DFT results

antipolar o-ZrO2 (Pbca) with uncompensated V_O on 3.12% of O sites, clamped to the polar phase's (001) plane at +2% biaxial strain, in its own lowest orientation, Zr32O62 cell
functional: r²SCAN+rVV10
average QTAIM atomic charge of Zr: 2.61 e
average QTAIM atomic charge of O: -1.35 e